PBEsol run on Ag3 Ba4 Rh1 (R-3m, rhombohedral) finished: enthalpy of formation = -0.2 eV atom⁻¹